compound	symmetry	functional	result
LuPt2Al2	P4/nmm	GGA-PBEsol	mass density 11.71 g/cm3; mean nearest-neighbour (NN) spacing 2.584 Å; cell length a 4.052 Å; length of lattice vector c 10.69 Å; mean bond length between the Lu site and its 16 nearest neighbours 3.232 Å
YLuSi2O7	#5	r2SCAN meta-GGA	mass density 5.089 g/cm3; mean nearest-neighbour (NN) spacing 1.737 Å; cell length a 6.829 Å; unit cell dimension b 8.915 Å; length of lattice vector c 4.733 Å; conventional unit-cell parameter β 101.9 °
ZnH2	#136	r2SCAN meta-GGA	mass density 4.402 g/cm3; mean nearest-neighbour (NN) spacing 1.823 Å; cell length a 4.330 Å; length of lattice vector c 2.711 Å; mean bond length between the Zn site and its 6 nearest neighbours 1.832 Å
Sr6ZnAl	#47	r2SCAN meta-GGA	mass density 3.008 g/cm3; mean nearest-neighbour (NN) spacing 3.561 Å
Mn5Pd	#189	r2SCAN meta-GGA	mass density 9.484 g/cm3; mean nearest-neighbour (NN) spacing 2.460 Å; cell length a 4.401 Å; length of lattice vector c 3.977 Å; mean bond length between the Pd site and its 12 nearest neighbours 2.531 Å
Ca3Tl4Al2	C2/m	GGA-PBEsol	mass density 7.169 g/cm3; mean nearest-neighbour (NN) spacing 2.919 Å; cell length a 11.38 Å; unit cell dimension b 4.873 Å; length of lattice vector c 9.239 Å; conventional unit-cell parameter β 116.2 °
FePd4In5	#123	GGA-PBEsol	mass density 10.44 g/cm3; mean nearest-neighbour (NN) spacing 2.785 Å; cell length a 3.203 Å; length of lattice vector c 16.37 Å; mean bond length between the Fe site and its 8 nearest neighbours 2.733 Å
Eu2CdAsSb	#36	GGA-PBEsol	mass density 7.323 g/cm3; mean nearest-neighbour (NN) spacing 2.843 Å; cell length a 4.484 Å; unit cell dimension b 16.37 Å; length of lattice vector c 7.574 Å; average first-shell bond length around the Eu site 3.294 Å
LaZn2Si2N	P4/mmm	GGA-PBEsol	mass density 5.851 g/cm3; mean nearest-neighbour (NN) spacing 2.284 Å; cell length a 4.357 Å; length of lattice vector c 5.081 Å; mean bond length between the Zn site and its 2 nearest neighbours 2.178 Å
Hf6RuTeSe	P-6	r2SCAN meta-GGA	mass density 12.68 g/cm3; mean nearest-neighbour (NN) spacing 2.752 Å; cell length a 7.698 Å; length of lattice vector c 3.518 Å; average first-shell bond length around the Hf site 3.097 Å
Ba6Cu5O15	#155	r2SCAN meta-GGA	mass density 6.121 g/cm3; mean nearest-neighbour (NN) spacing 2.097 Å; cell length a 10.02 Å; length of lattice vector c 12.93 Å; mean bond length between the Cu site and its 6 nearest neighbours 1.983 Å
Cu3CdHfO6	R3m	r2SCAN meta-GGA	mass density 6.742 g/cm3; mean nearest-neighbour (NN) spacing 1.935 Å; cell length a 3.433 Å; length of lattice vector c 41.82 Å; average first-shell bond length around the Cu site 2.009 Å